First-principles data

compound & space group & system & method & remark & specific surface energy [J m-2] \\
\hline
TiSnS4 & P21/c & (010) surface, 9.2 Å film & r2SCAN meta-GGA & - & -0.19 \\
(1 1 0) BiGa$_{2}$P surface & I$\bar{4}$2d, #122 & 10.4 Å film & WC & doubtful: it includes the strain energy of another functional's geometry & 0.57 \\
(0 0 1) B-O$_{5}$Ta$_{2}$ surface & - & 8.0 Å film & HSEsol & doubtful: it includes the strain energy of another functional's geometry & 1.75 \\
(1 1 0) RhSbZn surface & F$\bar{4}$3m, #216 & 8.6 Å film & DFT (PBEsol) & - & 1.07 \\
Mg2YCu2Ge2 & R-3m & (11-20) surface, 4.2 Å film & HSE06 hybrid DFT & doubtful: it includes the strain energy of another functional's geometry & 0.95 \\
La6InSn2 & P-62m & (10-10) surface, 7.5 Å film & PET-OMat-S (machine-learned potential) & - & 0.76 \\
(1 0 0) AgGa$_{2}$PtSr surface & P4/nmm, #129 & 4.4 Å film & HSE06 hybrid DFT & doubtful: it includes the strain energy of another functional's geometry & 0.87 \\
(1 0 1) AlNNiSc surface & P4/nmm, #129 & 9.4 Å film & r2SCAN meta-GGA & - & 1.59 \\
(0 1 0) C$_{3}$Cr$_{2}$Y$_{2}$ surface & C2/m, #12 & 6.7 Å film & MACE-MPA-0 (machine-learned potential) & - & 1.97 \\
(1 0 0) Cd$_{4}$PbTe$_{5}$ surface & Imm2, #44 & 4.6 Å film & HSE12 & doubtful: it includes the strain energy of another functional's geometry & 0.18 \\
(1 0 0) ordered Rb$_{0.5}$Li$_{0.5}$Br surface & P4/nmm, #129 & 10.0 Å film & DFT (PBEsol) & - & 0.15 \\
(0 1 0) Ag$_{2}$AlMn$_{2}$S$_{6}$ surface & C2/m, #12 & 5.1 Å film & r2SCAN meta-GGA & doubtful: it includes the strain energy of another functional's geometry & 0.51 \\
(1 1 0) AuGaTe$_{3}$ surface & P$\bar{1}$, #2 & 13.3 Å film & HSEsol & doubtful: it includes the strain energy of another functional's geometry & 0.42 \\
(1 0 0) Ag$_{2}$Cu$_{7}$ surface & C2/m, #12 & 5.2 Å film & EAM (force field) & - & 1.20 \\
(1 1 0) Co$_{2}$Cu$_{2}$Pt surface & Immm, #71 & 6.3 Å film & r2SCAN meta-GGA & - & 1.62 \\
Mg6MnGa2 & P-62m & (10-10) surface, 6.9 Å film & vdW-DF-cx & not the ground state; doubtful: it includes the strain energy of another functional's geometry & 0.90 \\
(1 0 0) SbSc$_{5}$Se$_{5}$ surface & C2/m, #12 & 17.3 Å film & r2SCAN+SOC & doubtful: it includes the strain energy of another functional's geometry & 1.29 \\
HfTaGe & P4/nmm & (001) surface, 22.2 Å film & DFT (PBEsol) & - & 2.30 \\
TaRh & P2/m & (001) surface, 11.3 Å film & r2SCAN+SOC & - & 2.34 \\
(0 1 0) Hf$_{2}$Mo$_{3}$Si$_{4}$ surface & P2$_{1}$/c, #14 & 10.0 Å film & DFT (PBEsol) & - & 2.52 \\
Sc2Ir6B & Fm-3m & (111) surface, 9.2 Å film & PET-OMAD-S (machine-learned potential) & - & 2.38 \\
SrLa4Te5 & I4/mmm & (100) surface, 9.1 Å film & r2SCAN meta-GGA & - & 0.74 \\
(1 1 1) Ga$_{2}$Mg$_{6}$N surface & Fm$\bar{3}$m, #225 & 9.9 Å film & r2SCAN meta-GGA & - & 0.77 \\
(1 1 0) ordered Mg$_{0.5}$Zn$_{0.5}$S surface & Pmn2$_{1}$, #31 & 10.1 Å film & HSE03 & doubtful: it includes the strain energy of another functional's geometry & 0.48 \\
(11$\bar{2}$0) Mg$_{2}$PbS$_{3}$ surface & P$\bar{3}$m1, #164 & 7.6 Å film & PET-OMat-S (machine-learned potential) & - & 0.46 \\
(1 0 1) CuPt$_{4}$ surface & I4/m, #87 & 9.8 Å film & DFT-LDA & doubtful: it includes the strain energy of another functional's geometry & 2.61 \\
(0 0 1) HfO$_{2}$ surface & C2/m, #12 & 8.1 Å film & DFT-LDA & doubtful: it includes the strain energy of another functional's geometry & 1.74 \\
(1 1 0) Cu$_{5}$Rh surface & P4/mmm, #123 & 7.3 Å film & r2SCAN+rVV10 & - & 2.18 \\
(1 0 0) CCr$_{2}$Si$_{2}$Y$_{2}$ surface & C2/m, #12 & 8.5 Å film & HSE06 hybrid DFT & doubtful: it includes the strain energy of another functional's geometry & 1.18 \\
RuIn3 & P42/mnm & (100) surface, 10.5 Å film & r2SCAN+rVV10 & doubtful: it includes the strain energy of another functional's geometry & 1.73 \\
(1 1 0) Ag$_{4}$Au surface & I4/m, #87 & 13.6 Å film & WC & doubtful: it includes the strain energy of another functional's geometry & 1.28 \\
(10$\bar{1}$1) Co$_{3}$Fe$_{2}$ surface & R$\bar{3}$m, #166 & 6.4 Å film & MEAM (force field) & not the ground state & 2.25 \\